First-principles data

compound  symmetry  functional  remark  formation energy from the elements [eV atom⁻¹]
Sr₂Al₃  Cmcm, #63  GGA-PBEsol  -  -0.19
Ag₃AsSe₄  Pmn2₁, #31  revTPSS  doubtful: it includes the strain energy of another functional's geometry  0.02
Sr4Hf3TiO11  Pm  r²SCAN  -  -3.42
Fe₄Pt₂Pd₂GaSi₂Ge  I4mm, #107  SCAN+rVV10  doubtful: it includes the strain energy of another functional's geometry  -0.40
Ca₂La₂Pd₂CuAg  Cm, #8  GGA-PBEsol  -  -0.46
Sc4Rh8TlInAl2  I4/mmm  r²SCAN  -  -0.98
AlZn₂SbO₆  R3, #146  SevenNet-l3i5+D3(BJ) (machine-learned potential)  -  -1.87
GaAl₄P₂As₃  R3m, #160  GGA-PBEsol  -  -0.45
Ru₅Co₃Ge₂Si₆  P4mm, #99  MACE-MPA-0 (machine-learned potential)  -  -0.44
Sc₆Cu₄AlIn  I4/mmm, #139  PET-OMat-S (machine-learned potential)  -  -0.33
NaPbIrH6  F-43m  HSE  -  -0.22
Zr2Ni3  Cmce  GGA-PBEsol  -  -0.41
ScBi₃O₆  P2₁/c, #14  DFT-LDA  doubtful: it includes the strain energy of another functional's geometry  -2.09
PdZnIn4  P4/mmm  r²SCAN  -  -0.26
TaSn₃S₈  C2/m, #12  r2SCAN+D3(BJ)  -  -0.73
Na₄LiI₅  Immm, #71  HSE  -  -1.45